Simulation summary

monoclinic K₂Tl₃InBr₆ in C2 | PET-OMat-S (machine-learned potential) | Voigt–Reuss–Hill shear modulus 6.63 GPa | VRH Young's modulus 17.30 GPa | highest phonon frequency at q = 0 for the cell used in the calculation 110.7 cm⁻¹ | mixing energy relative to KTl₂Br₃ and KIn₂Br₃ in the Immm structure -0.028 meV atom⁻¹ | polycrystalline Poisson's ratio ν (Hill average) 0.304 | aggregate compressional wave velocity VP 2.252 km/s
KNaCu2Se2 in P-3m1 | r2SCAN+D4 | directionally averaged hole effective mass (harmonic mean) 0.196 m_0
rhombohedral Pb₂HfZrO₆ in R3 | GGA-PBEsol (remark: doubtful: the cell may not be fully relaxed) | atomic volume 16.5 Å^3/atom
triclinic BaK₂HfSe₃S in P1 | GGA-PBEsol | atomic volume 31.9 Å^3/atom
B7N4As3 in I-4m2 | evGW0@r2SCAN | calculated Eg (direct) 0.872 eV
monoclinic PbSbO₂F in P2₁/m | GGA-PBEsol | Voigt–Reuss–Hill shear modulus 16.21 GPa | VRH Young's modulus 41.97 GPa | polycrystalline Poisson's ratio ν (Hill average) 0.294 | aggregate compressional wave velocity VP 2.824 km/s | transverse elastic wave velocity in the polycrystal 1.524 km/s
cubic ZrPdCu₄ in F-43m | EAM (force field) (remark: without LO-TO splitting) | top zone-centre optical mode 376 cm⁻¹
dhcp Pd | optB88-vdW | calculated band gap Eg 0.00 eV; vs measured: Pd (phase not stated): band gap = 0 eV (a metal, no gap)
ZnHgSn2P3Sb in P1 | r²SCAN | atomic volume 26.0 Å^3/atom
orthorhombic Sr₂CdO₃ in Immm | GGA-PBEsol | atomic volume 16.0 Å^3/atom
cubic Ag₃Ga in Pm-3m, +1.6% equibiaxial strain in (111) | r²SCAN | average DOS within approximately ±0.2 eV of the Fermi level 0.305 states/eV per atom | average Fermi velocity 11.77 10⁵ m/s | E_strain 3.783 meV atom⁻¹ | average in-plane stress (σxx + σyy)/2 (tensile > 0) 1.955 GPa
SrPb2SnO in P4/mmm | r²SCAN (remark: doubtful) | average DOS within approximately ±0.2 eV of the Fermi level 0.193 states/eV per atom
tetragonal TiPd₂ in I4/mmm, +3% uniaxial strain parallel to [100] | GGA-PBEsol | average DOS within approximately ±0.2 eV of the Fermi level 0.577 states/eV per atom | average Fermi velocity 3.610 10⁵ m/s | axial stress under uniaxial loading (tensile positive) -2.245 GPa
AuAgIn in F-43m | r²SCAN | E_f -0.11 eV/atom
rhombohedral AgIn₂ in R-3m | GGA-PBEsol | minimum optical phonon frequency ω_min at the Γ point (imaginary modes negative) 41.05 cm⁻¹
ScSi2 in P21/m, on the lattice of TiSi2 | rev-vdW-DF2 | average DOS within approximately ±0.2 eV of the Fermi level 0.340 states/eV per atom